| crystal | space group | case | method | result |
|---|---|---|---|---|
| YFe6Si6 | P6/mmm | - | r²SCAN+rVV10 | mean density of states in a window of roughly ±0.4 eV centred on E_F 0.466 states/eV per atom; spin polarisation in the vicinity of the Fermi level -16.68 %; maximum spin magnetic moment on a single atom 2.238 Bohr magnetons |
| Cs2TaBr2I4 | C2/m | Ba substituting for Cs, 1 in 8 | HSE06 | ΔE_sub -0.88 eV |
| RaAs2O6 | P-31m | (10-11) slab, 3.5 Å thick film | PET-MAD-S 1.6 (machine-learned potential) | surface energy γ 0.42 J/m^2 |
| L12 Cu3Al | Pm-3m | - | r²SCAN | mean density of states in a window of roughly ±0.4 eV centred on E_F 0.285 states/eV per atom |